DFT results

When rhombohedral Sc3GaO6 (R3, no. 146) (-1.5% (11-20) biaxial strain) is calculated with r2SCAN, the energy relative to the unstrained cell is 5.217 meV/atom and the mean in-plane stress, positive in tension is -4.761 GPa. When cubic TaSTe (F-43m, no. 216) (lattice parameters set to ReSTe values) is calculated with PBEsol, the mean distance to the nearest neighbour is 2.535 Å and the mean distance from the Ta site to its 3 nearest neighbours is 2.403 Å. When tetragonal Ba2SnTiO6 (P4/mmm, no. 123) is calculated with PBEsol, the lattice constant a is 4.067 Å, the lattice constant c is 8.097 Å, the density is 6.659 g/cm³, the mean distance to the nearest neighbour is 2.166 Å, the shortest distance from O to its first shell of neighbours is 1.947 Å and the longest distance from O to its first shell of neighbours is 2.102 Å. We ran SevenNet-l3i5 (machine-learned potential) on Cs2Nb2I3Br3 (Amm2) (-1% biaxial strain in the (001) plane) and found that its volume is 40 Å³ per atom. When tetragonal Ba2ScTaO6 (P4/mmm, no. 123) is calculated with PBE (remark: doubtful), the mean electron effective mass is 0.45 electron masses. We ran r2SCAN on trigonal TaNbWC3 (P3m1, no. 156) (-1.5% (0001) biaxial strain) and found that its calculated band gap is 0.0 eV. When Sn2GeSe6 (P-31m) (+2.4% biaxial strain in the (0001) plane, other dimensions held) is calculated with r²SCAN+D3(BJ), the lowest optical phonon at the zone centre (negative if imaginary) is 56.84 cm⁻¹. When rhombohedral CrFeO3 (R-3, no. 148) (+2.4% [0001] uniaxial strain) is calculated with WC, the net magnetic moment is 0.4 μB per atom. We ran PBE on rhombohedral LiAgF2 (R-3m, no. 166) (-3% [1-100] uniaxial strain) and found that its static dielectric constant is 9. When hexagonal LaZnGa (P-6m2, no. 187) is calculated with PBE, the density of states within about 0.2 eV of the Fermi level is 0.925 states/eV per atom and the mean Fermi velocity is 3.236 10⁵ m/s. We ran HSE06@PBE on monoclinic Al3Ta3N8 (Pm, no. 6) (+1.5% (001) biaxial strain) and found that its calculated band gap is 3.3 eV. When monoclinic Ag2CuSn (P2_1/m, no. 11) is calculated with r2SCAN, the density of states within about 0.2 eV of the Fermi level is 0.242 states/eV per atom.